DFT results

PBEsol ΔSCF on HSE06 geometries gives a C atom (bonded to 3 Si at 1.78 to 1.79 Å; 0.0 Å from the defect's centre; 0.8 Å into the 4H-SiC from the interface at the C face (000-1) of 4H-SiC) at a C dangling bond (backed by three Si) (charge -1; 0.8 Å into the 4H-SiC from the interface at the C face (000-1) of 4H-SiC) in a stack of SiO2 on the {0001} faces of 4H-SiC (structural model 2) (remark: atoms' shifts narrowly missed their lab check; one small model of the interface) a core-level C 1s binding-energy shift (relative to the same atom without the defect) of -2.23 eV, an initial-state part of the C 1s shift (relative to the same atom without the defect) of -1.76 eV and a final-state (screening) part of the C 1s shift (relative to the same atom without the defect) of -0.47 eV.
PBE0-D3(BJ) gives the gas-phase reaction Ni(nacnac)2 → Ni(nacnac) + nacnac (nacnac: N,N'-dimethyl-2,4-pentanediiminato) a Ni-N distance to the leaving ligand in the reactant of 1.960 Å, a total Wiberg-Mayer bond order to the leaving ligand of 0.72, a Bader charge on the leaving ligand in the reactant of -0.57 e and an electronic dissociation energy to unrelaxed fragments of 441 kJ/mol.
rev-vdW-DF2 gives the band of the Si-O stretch of OH bonded to Si (mixed with the motion of the slab's own bonds; the lower in wavenumber of 2 such; one mode per cell) at the reacting site before the step O-H* + SiHCl3 → O-SiHCl2* + HCl on a-SiO2 terminated by OH at an areal density of 4.1 nm⁻² (cell covering 1.5 square nanometres) (remark: one small patch, and a learned potential made the glass) a mean length of the stretching bonds of 1.649 Å.
r²SCAN+SOC + Boltzmann transport with a constant relaxation time gives β-LiSn (geometry optimized at the r²SCAN level) (remark: the same calculation in r2SCAN missed its lab check on Hall coefficients for a constant mean free path) an ordinary weak-field Hall coefficient at 295 K (negative if electron-like) (field along a) of 7.02 ×10⁻¹⁰ m³/C, an ordinary weak-field Hall coefficient at 295 K (negative if electron-like) (field along c) of 2.01 ×10⁻¹⁰ m³/C and an ordinary weak-field Hall coefficient at 295 K (negative if electron-like) (averaged over directions) of 5.35 ×10⁻¹⁰ m³/C.
HISS gives an O vacancy near the interface of amorphous HfO2 on amorphous Al2O3 (3.0 Å into the amorphous HfO2 from interface 2, at a site bonded to 2 Hf) (remark: one site in one model; a lower structure may be missing; the same calculation in HSE06 missed its lab check) an effective correlation energy U (charge +1) of 0.48 eV.
transition-state theory on rev-vdW-DF2//r²SCAN+rVV10 gives the reaction MoO2Cl2 → MoO2Cl* + Cl* at a full inhibitor layer of ethanol (bound by EtOH → C2H5O* + ½ H2; 4.2 per nm²) on pristine Pt(111) (1.67 nm² supercell, gas pressure 10 Pa) (remark: not checked against measurements; from a constrained structure, not a true saddle; the inhibitors move aside, over an unknown barrier; the product can fall back, so it assumes a further step that takes 1 s; the reference layer relaxed to a lower form; the top may be a constrained point on the way into the layer; with estimated vibrations) a log10 of the net rate per site in s⁻¹, ignoring competing reactions (250 °C) of -10.1, a log10 of the net rate per site in s⁻¹, ignoring competing reactions (400 °C) of -10.7 and a log10 of the net rate per site in s⁻¹, ignoring competing reactions (550 °C) of -11.1.
B2GP-PLYP-D3(BJ)//ωB97X-D3(BJ) predicts that gaseous MoH4⁺ (quartet, rearranged, cation of: molybdenum tetrahydride) (remark: the doublet is spin-contaminated, so the true gap may differ much) has an electronic energy of the doublet relative to the quartet of 0.22 eV.
LAK on r²SCAN geometries gives Mg-doped GaN (P63mc, 1.39% of Ga sites substituted, 6.1×10²⁰ cm⁻³) (periodic neutral impurities, r2SCAN lattice of the undoped host, spin-orbit coupling neglected) (remark: not checked against measurements) a Fermi level below the valence band edge (undoped host with as many holes in rigid bands) of 0.103 eV and a density of states at the Fermi level (undoped host with as many holes in rigid bands) of 9.6e+21 per eV per cm³.
DFT (r2SCAN) gives an O atom (bonded to 2 Ga and 1 Zn; 2.97 Å from the defect) at an O vacancy holding two H (charge 0; as two H on metals; the missing O was bonded to 2 In and 1 Ga; nearest metals Ga at 1.9 Å, In at 2.0 Å, In at 2.5 Å, Zn at 3.1 Å and Ga at 3.4 Å) in melt-quenched amorphous InGaZnO4 (quench rate 3 K/ps) (remark: not checked against measurements; a learned potential made the glass; with the core hole its sign may differ) an initial-state O 1s binding-energy shift (relative to its element's mean in the defect-free film) of 0.12 eV and an initial-state O 1s binding-energy shift (relative to the same atom without the defect) of -0.06 eV.
DFT (r2SCAN) predicts that S substituting for Rh at the unstable stacking fault for 1/6[11-2] slip on (111) in Rh in Fm-3m has a Bader charge of S (on the site nearest the fault plane) of -0.34 e, a distance from S to its nearest atom (on the site nearest the fault plane) of 2.328 Å, a Bader charge of S (far from the fault) of -0.34 e, a distance from S to its nearest atom (far from the fault) of 2.319 Å and a relaxation volume (far from the fault) of 2.0 Å³.
rev-vdW-DF2 predicts that Ni in place of one Si atom in the top plane of the Ni/Si-terminated NiSi(111) surface (b < a < c setting, Ni relaxes off-site) (remark: a host atom moved far off its site) has a height of Ni above the clean surface's top atoms of -0.93 Å, a displacement of Ni from the lattice site of 1.20 Å, a distance from Ni to the nearest Si of 2.22 Å, a distance from Ni to the nearest Ni of 2.40 Å, a Bader charge of Ni of -0.34 e and a largest displacement of a host atom of 1.48 Å.
DFT (r2SCAN) predicts that an O atom (bonded to 4 Ga; 3.12 Å from the defect) at an O vacancy (charge 0; the missing O was bonded to 2 Ga and 1 Zn; nearest metals Ga at 1.6 Å, Ga at 1.8 Å, Zn at 2.5 Å, Ga at 3.0 Å and Ga at 3.3 Å) in amorphous ternary oxide containing gallium and zinc in a mole ratio of 5 to 1 (remark: not checked against measurements; a learned potential made the glass; with the core hole its sign may differ) has an initial-state O 1s binding-energy shift (relative to its element's mean in the defect-free film) of -0.24 eV and an initial-state O 1s binding-energy shift (relative to the same atom without the defect) of -0.11 eV.
rev-vdW-DF2 predicts that SiI2CH3 adsorbed on Si-terminated ZrSi2(021) (axes c < a < b) has a net Bader charge on the adsorbate of -0.34 e, a work function change on adsorption (one adsorbate per 0.92 nm²) of -0.60 eV and a highest harmonic wavenumber of the adsorbate of 3024 cm-1.
optB88-vdW//r²SCAN+rVV10 predicts that the reaction [C2H3O2]* + Mo(C6H6)2 → [C2H3O2]Mo(C6H6)* + C6H6 at a full inhibitor layer of acetic acid (bound by AcOH → C2H3O2* + ½ H2; 5.6 per nm²), less one molecule per cell, on clean TiN (100) facet (cell footprint 1.78 nm²) (remark: not checked against measurements; a structure isn't fully relaxed; its electronic state is in doubt) has a reaction energy (from the separated reactants to the adsorbed products) of -1.33 eV.
rev-vdW-DF2 gives the intralayer Se interstitial in freestanding monolayer 2H-WSe2 under 2% biaxial tensile strain (remark: the same atoms are lower as another defect; not checked against measurements) a formation energy when neutral (from solid Se) of 4.76 eV, a formation energy when neutral (W-rich) of 5.48 eV and a formation energy when neutral (Se-rich) of 4.76 eV.
rev-vdW-DF2 gives the reaction MoO2I2* + Si* → MoO2I* + SiI* on Mo(110) (remark: this method puts whole depositions too far uphill; a bond is so stretched that an adsorbate may be little more than its pieces) a reaction energy (each species adsorbed separately) of 0.94 eV.
ωB97X-D3(BJ) gives gaseous NbF5(NH3)⁻ (doublet, anion of: amminepentafluoroniobium) a largest F-Nb-N angle of 178 degrees.
rev-vdW-DF2//r²SCAN+rVV10 predicts that (cyclopentadienyl)tris(dimethylamido)hafnium adsorbed on a full inhibitor layer of (dimethylamino)trimethylsilane (bound by SiMe3(NMe2) → SiC5H14N* + ½ H2; 1.9 per nm²) on pristine Ru(0001) (cell footprint 1.57 nm²) (remark: not checked against measurements) has a molecular adsorption energy (negative if bound) of -0.08 eV.
optB88-vdW//rev-vdW-DF2 predicts that *Mo(NH2)Cl3 → *MoCl3 + *NH2 on β-Mo2N(001) (Mo/N-terminated) (remark: the same calculation in rev-vdW-DF2 missed its lab check) has an activation barrier from the adsorbed reactant of 1.04 eV.
rev-vdW-DF2 gives the Mo_Co defect 0.1 Å beneath the Co/Si-terminated (100) surface of CoSi (remark: this method missed its lab check on pure metals) a segregation energy (from the like site 4.3 Å deep, negative if this site is favored) of -0.59 eV.
PBEsol (partly with r²SCAN force constants) + T-matrix and Boltzmann transport gives boron-site antimony in cubic BAs in F-43m (net charge: +1, unpaired electrons: 1, free-carrier scattering omitted) (remark: the same calculation in r2SCAN missed its lab check on dopants that give free carriers; leaves out scattering by the defect's spin or reorientation; from a small supercell, whose images affect the defect strongly) a lattice thermal conductivity at 300 K (1e17 defects/cm³) of 1230 W/(m K), a lattice thermal conductivity at 300 K (1e18 defects/cm³) of 1060 W/(m K), a lattice thermal conductivity at 300 K (1e19 defects/cm³) of 492 W/(m K) and a lattice thermal conductivity at 300 K (1e20 defects/cm³) of 115 W/(m K).
HSE06 (partly with r²SCAN force constants) + T-matrix and Boltzmann transport gives cadmium-site zinc in zinc-blende CdTe (charge state 0, defect concentration 1×10²⁰ cm⁻³, T = 300 K, within the RTA) (remark: the same calculation in r2SCAN missed its lab check; a lower structure may have been missed; this charge state may not be the stable one) a phonon frequency (below which 50% of the heat is carried) of 0.71 THz and a phonon mean free path (below which 50% of the heat is carried) of 180 nm.
transition-state theory on r²SCAN+rVV10 predicts that the reaction O-H* + MoCl5 → O-MoCl4* + HCl at a full inhibitor layer of bis(dimethylamino)dimethylsilane (bound by SiMe2(NMe2)2 + H* → SiC4H12N* + C2H7N; 1.8 per nm²), less one molecule per cell, on a-Al2O3 with an OH site density of 7.2 sites/nm² (1.11 nm² supercell, gas pressure 10 Pa) (remark: not checked against measurements; one patch of a glass that a learned potential made; the slab has a lower form; with estimated vibrations) has a log10 of the net rate per site in s⁻¹, ignoring competing reactions (250 °C) of 4.1, a log10 of the net rate per site in s⁻¹, ignoring competing reactions (400 °C) of 4.1 and a log10 of the net rate per site in s⁻¹, ignoring competing reactions (550 °C) of 4.0.
r²SCAN-D4/SMD//B3LYP-D4 predicts that acid hydrolysis of the Ge–O bond in the GeO2 cluster model Ge(OH)2F-OGe(OH)3 by aqueous H3O⁺ (explicit solvation by 3 further H2O, 1 mol dm⁻³ etchant, by an associative mechanism) (remark: this method missed its lab check; in ωB97M-V/SMD it lies below a neighboring minimum, so is no barrier from that side; probably too high, as the hydronium must stay beside the bond) has a Gibbs energy of the third transition state relative to the separated reactants (H transfer, 25 °C) of 23.4 kJ/mol.
LAK on r²SCAN geometries predicts that Si3Ge (P-4m2) with Bi on 4.17% of the Si sites (1.5×10²¹ cm⁻³) (ordered alloy, periodic array of neutral dopants, site beside 2 Si and 2 Ge, at the undoped r2SCAN lattice, site symmetry mm2, no spin-orbit coupling) (remark: the same calculation in HSE06 missed its lab check; another form is close in energy, and other methods may prefer it; the sampled k-points may miss some valleys) has a Fermi level above the valence band edge of 1.294 eV, an optical effective mass of the electrons of 0.489 m_e and a unscreened plasma energy of 2.06 eV.
RPBE ΔSCF on r²SCAN+rVV10 geometries gives an I atom (bonded to Hf, and to 3 W of the surface; one of 2 alike) of intact adsorbed HfI4 on bare W(110) surface (adsorbed at a surface density of 0.88 × 10¹⁴ per cm²) (remark: its lab check passed, but had no case like this; partly dissociated, with a bond stretched by over 18%) a core-level I 3d5/2 binding energy (from the Fermi level, calibrated to one measured line) of 620.51 eV.
r²SCAN + dilute-defect thermodynamics gives the aluminum self-interstitial in HfAl in Cmcm (in an interstitial hole (non-split), lowest formation energy among the sites found) (remark: not checked against measurements) an effective (Arrhenius) formation energy at 300 °C (stoichiometric crystal) of 3.28 eV, an effective (Arrhenius) formation energy at 300 °C (0.2 at.% excess Al) of 2.61 eV and an effective (Arrhenius) formation energy at 300 °C (0.2 at.% excess Hf) of 3.95 eV.
HSE06 on r²SCAN+rVV10 geometries predicts that a 3-layer stack of BN in Ab Ba Ab stacking (stacking sequence read from the bottom up, capital letters denote anions) (remark: not checked against measurements) has a share of the conduction band minimum on layer 2 from the bottom of 53 % and a share of the conduction band minimum on layer 3 from the bottom of 23 %.
PBE0-D3(BJ) predicts that the gas-phase reaction NiF2 → NiF + F has a bond dissociation enthalpy at 298 K of 485.4 kJ/mol and a reaction entropy at 298 K and 1 bar of 128 J/(mol K).
scalar-relativistic MP2 gives an isolated pair of neutral As and Br atoms (lowest electronic state found, classical scattering by the repulsive part of the potential, by centre-of-mass energy) (remark: not checked against measurements) a momentum-transfer cross section (at 100 eV) of 4.22 Å², a momentum-transfer cross section (at 300 eV) of 2.57 Å² and a momentum-transfer cross section (at 1000 eV) of 1.41 Å².
DFT (LDA) predicts that wz-Al0.67Sc0.33N with a cation-site Lu concentration of 2.08% (cell and ions relaxed to zero stress, single Al31Sc16LuN48 SQS cell) (remark: not checked against measurements) has a lattice constant a of 3.260 Å and a lattice constant c of 4.916 Å.
r²SCAN+rVV10 predicts that the tetragonal (P42/nmc) phase of Hf0.5Zr0.5O2 doped with Be on 3.12% of cation sites, with 1.56% of the O sites vacant for charge compensation (coherent with the (111) plane of the polar phase at -2% biaxial strain, in its own most stable orientation, one SQS supercell (Zr16Hf15BeO63)) (remark: not checked against measurements; the tetragonal cell is distorted, and is tetragonal only on average) has a mean optical permittivity of 4.80.